Computed values

Within ωB97X-D3(BJ), the entrance complex for the ZrF3 + CH3F abstraction channel of the gas-phase ZrF4 + CH3 reaction (doublet state) is found to have a Zr–F separation for the bond that undergoes scission in the reaction of 1.91 Å, a Zr–F Mayer BO (bond cleaved in the reaction) of 0.90, a r(C–F) for the bond made in the reaction of 3.04 Å and a bond order (Mayer) of the C–F bond formed on going from reactants to products of 0.00.

Within ωB97X-D3(BJ), gaseous ZrFCl2⁺ (singlet, cation of: dichlorofluorozirconium) is found to have a Zr–F separation of 1.840 Å, a Zr–Cl interatomic distance (central atom to ligand) of 2.251 Å, a θ(Cl–Zr–Cl) of 111 degrees and an angle Cl-Zr-F of 111 degrees.

Within ωB97X-D3(BJ), gaseous ZrF2(OH)2 (name: difluorodihydroxozirconium) is found to have a Zr–F interatomic distance (central atom to ligand) of 1.918 Å, a Zr–O interatomic distance (central atom to ligand) of 1.915 Å, a θ(F–Zr–F) of 109 degrees, an angle F-Zr-O of 109 degrees and a θ(O–Zr–O) of 112 degrees.

the metathesis reaction ZrF4 + Al(CH3)3 → Zr(CH3)F3 + Al(CH3)2F in the gas phase was studied in ωB97X-D3(BJ), where its length of the reacting Zr–F bond in the first reactant equals 1.90 Å, its Mayer bond index for the Zr-F bond that reacts in the first reactant equals 0.92, its Hirshfeld charge q_Zr in reactant 1 equals 1.06 e, its Al–C interatomic distance for the bond undergoing reaction in the second reactant equals 1.96 Å, its Mayer bond order of the reacting Al-C bond in the second reactant equals 1.05 and its q_Hirshfeld(Al) in reactant 2 equals 0.59 e.

Within ωB97X-D3(BJ), the gas-phase ZrF4 + Al(CH3)3 ligand-exchange product complex before dissociation into Zr(CH3)F3 and Al(CH3)2F (2S+1 = 1) is found to have a Zr–F separation for the bond that undergoes scission in the reaction of 2.14 Å, a Zr–F Mayer BO (bond cleaved in the reaction) of 0.39, an Al–C separation for the bond that undergoes scission in the reaction of 4.18 Å, an Al–C Mayer BO (bond cleaved in the reaction) of 0.00, a r(Zr–C) for the bond made in the reaction of 2.19 Å and a bond order (Mayer) of the Zr–C bond formed on going from reactants to products of 1.09.

Within ωB97X-D3(BJ), gaseous ZrF(NMe2)2⁻ (singlet, anion of: bis(dimethylamido)fluorozirconium) is found to have a Zr–F separation of 1.962 Å, a Zr–N interatomic distance (central atom to ligand) of 2.063 Å, an angle F-Zr-N of 118 degrees and a θ(N–Zr–N) of 124 degrees.

Within ωB97X-D3(BJ), gaseous ZrF(OH)3 (name: fluorotrihydroxozirconium) is found to have a Zr–F separation of 1.927 Å, a Zr–O interatomic distance (central atom to ligand) of 1.924 Å, a narrowest F–Zr–O angle of 108 degrees, a θ_max(F–Zr–O) of 109 degrees and a θ(O–Zr–O) of 110 degrees.

the reactant complex of the gas-phase protolysis ZrF4 + N2H4 → Zr(NH2NH)F3 + HF (singlet) was studied in ωB97X-D3(BJ), where its Zr–F separation for the bond that undergoes scission in the reaction equals 1.93 Å, its Zr–F Mayer BO (bond cleaved in the reaction) equals 0.82, its H–N separation for the bond that undergoes scission in the reaction equals 1.01 Å, its H–N Mayer BO (bond cleaved in the reaction) equals 0.98, its r(Zr–N) for the bond made in the reaction equals 2.45 Å and its bond order (Mayer) of the Zr–N bond formed on going from reactants to products equals 0.33.